r2SCAN with HSE06 band edges predicts that Pm on Mg's site in MgNb2O6 [Pbcn] (remark: further charges may be stable; 4f levels left out) has an ε(0/+) − Ev of 4.36 eV and an Ec − ε(0/+) of 0.84 eV. HSE06 gives the (10-1) surface of Cs2HgI4 [P21/m] (ending in Cs over I, from the bulk band edges) an EA of 2.9 eV.